First-principles data

Formula & System & Method & Remark & Result \\
\hline
interstitial-type O defect near the boundary of non-crystalline HfO$_{2}$ on non-crystalline In$_{2}$O$_{3}$ & 0.0 Å into the amorphous HfO2 from interface 1, bonded to 1 Hf + 2 O at charge +2, bonded to 2 Hf + 1 In at charge -2 & r²SCAN & one site in one model; not converged with the cell's size; the same calculation in HSE06 missed its lab check & defect effective U parameter centered on charge state +1 0.13 eV; defect effective U parameter centered on charge state 0 1.06 eV; defect effective U parameter centered on charge state -1 -0.60 eV \\
N vacancy near the interface of Si$_{3}$N$_{4}$ on polar Al$_{0.25}$Ga$_{0.75}$N surfaces & 1.5 Å into the amorphous Si3N4 from interface 1, the metal face, (0001), of Al0.25Ga0.75N against Si3N4, at a site bonded to 1 Ga + 2 Si & r²SCAN & one site in one model; the defect moves or rebonds away from this site; not converged with the cell's size; the same calculation in HSE06 missed its lab check & defect effective U parameter centered on charge state 0 -0.46 eV \\
Cu on Si's site near the interface of pseudomorphic Si0.75Ge0.25 on Si(001) & 2.0 Å into the Si0.75Ge0.25 from interface 1, at a site bonded to 4 Si & r²SCAN & one site in one model & defect effective U parameter centered on charge state -1 0.44 eV \\
O_i close to the Si(001)–HfSiO$_{4}$ boundary & 0.5 Å into the Si from interface 2, the lower (001) face of Si against HfSiO4, bonded to 3 Si at charge +2, bonded to 2 Si at charge -2 & r²SCAN & one site in one model; its rebonding leaves an atom further out short of a bond; the same calculation in HSE06 missed its lab check & defect effective U parameter centered on charge state -1 -2.59 eV \\
V_C near the SiO$_{2}$/4H-SiC(1$\bar{1}$00) interface & 2.1 Å into the 4H-SiC from interface 2, at a site bonded to 4 Si & r²SCAN & one site in one model; the same calculation in HSE06 missed its lab check & defect effective U parameter centered on charge state -1 0.34 eV \\
nitrogen substituting for oxygen near the interface of amorphous HfO$_{2}$ on amorphous InGaZn$_{4}$O$_{7}$ & 2.8 Å into the amorphous HfO2 from interface 2, at a site bonded to 3 Hf + 1 Zn & TASK & one site in one model; includes a wider rearrangement of the stack; not converged with the cell's size; the same calculation in HSE06 missed its lab check & defect effective U parameter centered on charge state +4 -0.27 eV; defect effective U parameter centered on charge state +3 -0.25 eV; defect effective U parameter centered on charge state +2 0.38 eV; defect effective U parameter centered on charge state +1 0.47 eV; defect effective U parameter centered on charge state 0 -0.72 eV \\
O vacancy near the interface of amorphous Al$_{2}$O$_{3}$ on single-layer MoS$_{2}$ & 2.1 Å into the amorphous Al2O3 from interface 1, at a site bonded to 3 Al & HISS & one site in one model; a nearby site is lower; a lower state of another sort isn't counted; includes a wider rearrangement of the stack; not converged with the cell's size; an unsure charge correction; a lower structure may be missing; the same calculation in HSE06 missed its lab check & defect effective U parameter centered on charge state +1 -1.46 eV \\
O vacancy adjacent to the Si(001)/SiO$_{2}$ interface in model 3 & 5.6 Å into the amorphous SiO2 from interface 1, at a site bonded to 2 Si & HISS & one site in one model; includes a wider rearrangement of the stack; not converged with the cell's size; the same calculation in HSE06 missed its lab check & defect effective U parameter centered on charge state +1 -2.67 eV \\
a Si vacancy near the interface of Si3N4 on Si(111) & 0.7 Å into the Si from interface 1, at a site bonded to 1 N + 3 Si & HSE & one site in one model; a nearby site is lower; a lower state of another sort isn't counted; the defect moves or rebonds away from this site; includes a wider rearrangement of the stack; this method missed its lab check & defect effective U parameter centered on charge state +1 0.05 eV; defect effective U parameter centered on charge state 0 0.29 eV \\
silicon vacancy near the interface between SiO$_{2}$ and Si$_{0.5}$Ge$_{0.5}$(001) strained to the Si lattice & 7.9 Å into the Si0.5Ge0.5 from interface 1, at a site bonded to 2 Ge + 2 Si & r²SCAN & one site in one model; the same calculation in HSE06 missed its lab check & defect effective U parameter centered on charge state 0 0.57 eV; defect effective U parameter centered on charge state -1 0.30 eV \\
near-interface Si vacancy in Al$_{2}$O$_{3}$/Si(001) & 3.0 Å into the Si from interface 2, the lower (001) face of Si against Al2O3, at a site bonded to 4 Si & r²SCAN & one site in one model; includes a wider rearrangement of the stack; a broken-symmetry spin state; the same calculation in HSE06 missed its lab check & defect effective U parameter centered on charge state -1 0.23 eV \\
Ga vacancy near the SiO$_{2}$ interface on both polar faces of Al$_{0.25}$Ga$_{0.75}$N & 5.8 Å into the Al0.25Ga0.75N from interface 1, the metal face, (0001), of Al0.25Ga0.75N against SiO2, at a site bonded to 4 N & r²SCAN & one site in one model; the defect moves or rebonds away from this site; not converged with the cell's size; an unsure charge correction; the same calculation in HSE06 missed its lab check & defect effective U parameter centered on charge state +3 0.74 eV \\
indium substituting for silicon near the interface of amorphous SiO$_{2}$ on amorphous InGaZnO$_{4}$ & 0.2 Å into the amorphous SiO2 from interface 1, at a site bonded to 4 O & HISS & one site in one model; involves a charge at which the stack's own anions bond to each other; a charge may be bound only by the small cell; the same calculation in HSE06 missed its lab check & defect effective U parameter centered on charge state 0 0.98 eV \\
Ge on Hf's site near the interface of amorphous HfO2 on amorphous SiO2 & 0.1 Å into the amorphous HfO2 from interface 2, at a site bonded to 7 O & HSE & one site in one model; includes a wider rearrangement of the stack; not converged with the cell's size; this method missed its lab check & defect effective U parameter centered on charge state -1 -1.02 eV \\
Al-vacancy defect near the interface between Al$_{2}$O$_{3}$ and Al$_{0.25}$Ga$_{0.75}$N(0001) & 0.8 Å into the Al0.25Ga0.75N from interface 1, the Ga face, (0001), of Al0.25Ga0.75N against Al2O3, at a site bonded to 3 N + 1 O & r²SCAN & one site in one model; the defect moves or rebonds away from this site; includes a wider rearrangement of the stack; not converged with the cell's size; the same calculation in HSE06 missed its lab check & defect effective U parameter centered on charge state +3 1.30 eV; defect effective U parameter centered on charge state +2 0.18 eV \\
interstitial O near the interface of amorphous Al2O3 on amorphous In3GaZn2O8 & 5.0 Å into the amorphous Al2O3 from interface 2, bonded to 2 Al + 1 O at charge 0, bonded to 3 Al at charge -2 & TASK & one site in one model; its depth differs with its charge; the same calculation in HSE06 missed its lab check & defect effective U parameter centered on charge state -1 -0.64 eV \\